First-principles data

Formula, System, Functional, Remark, Result
a free-standing (101) film of 3 cation layers cut from polar orthorhombic (Pca21) ZrO2, "polar axis c, bare, faces named by its polarization as cut", r2SCAN+rVV10, "not checked against measurements; the film left that phase as it relaxed, and what it became depends on the search", "excess energy per surface area (mean of both faces, relative to the crystal) 1.800 J/m²; energy relative to the bulk monoclinic (P21/c) phase 1423.6 meV per cation; vacuum level at the polarization's positive face minus that at its negative face 0.00 eV"
"substrate-free Hf0.5Zr0.5O2 film with a thickness of 3 cation layers, cut parallel to the (001) plane of the polar Pca21 crystal", "polar axis: c, ordering: alternate Hf and Zr planes, adsorbates: none", r2SCAN+rVV10, not checked against measurements; includes the effect of the field from its faces' net charge; it may have no barrier to the lower form; only metastable, "excess energy per surface area (mean of both faces, relative to the crystal) 2.545 J/m²; energy relative to the bulk monoclinic (P21/c) phase 1439.6 meV per cation; energy above the lowest structure found for this film 432 meV per cation"
3-cation-layer unsupported (011) slab of polar Pmn2_1 HfO2, "indices referred to a 3.4 × 5.1 × 3.8 Å cell, clean surfaces, faces labeled by the as-cut polarization", r2SCAN+rVV10, "not checked against measurements; the film left that phase as it relaxed, and what it became depends on the search", "excess energy per surface area (mean of both faces, relative to the crystal) 1.333 J/m²; energy relative to the bulk monoclinic (P21/c) phase 712.2 meV per cation; vacuum level at the polarization's positive face minus that at its negative face 0.00 eV"